Task: estimate the r²SCAN+rVV10 result for BaAg₂SiTe₄ (space group I222).
Answer: absorption of a small sphere in water (400 to 700 nm) 4.7 μm²/μm³ and absorption of a small sphere in water (700 to 1350 nm) 0.35 μm²/μm³

Q: What does r²SCAN give for Mg3ZnGa12 (space group P4/mmm)?
A: The absorption of a small sphere in water (400 to 700 nm) is 3.2 μm²/μm³ and the absorption of a small sphere in water (700 to 1350 nm) is 0.70 μm²/μm³.

Q: What does r²SCAN give for Rh5PdGa4 (space group P4/mmm)?
A: The absorption of a small sphere in water (400 to 700 nm) is 17 μm²/μm³ and the absorption of a small sphere in water (700 to 1350 nm) is 5.2 μm²/μm³.

Task: estimate the r²SCAN result for ScZr₄Zn (space group C2/c).
Answer: absorption of a small sphere in water (400 to 700 nm) 15 μm²/μm³ and absorption of a small sphere in water (700 to 1350 nm) 4.0 μm²/μm³

Task: estimate the r²SCAN result for TaNi₄Pt (space group F-43m).
Answer: absorption of a small sphere in water (400 to 700 nm) 11 μm²/μm³ and absorption of a small sphere in water (700 to 1350 nm) 3.4 μm²/μm³

Task: estimate the r²SCAN result for SnMoO₄ (space group I4₁md).
Answer: absorption of a small sphere in water (400 to 700 nm) 1.2 μm²/μm³ and absorption of a small sphere in water (700 to 1350 nm) 11 μm²/μm³

Task: estimate the r²SCAN result for La₂TaPt₃Si₄ (space group P-4m2).
Answer: absorption of a small sphere in water (400 to 700 nm) 15 μm²/μm³ and absorption of a small sphere in water (700 to 1350 nm) 4.8 μm²/μm³

Task: estimate the r²SCAN result for CaAgZn₄ (space group F-43m).
Answer: absorption of a small sphere in water (400 to 700 nm) 12 μm²/μm³ and absorption of a small sphere in water (700 to 1350 nm) 3.5 μm²/μm³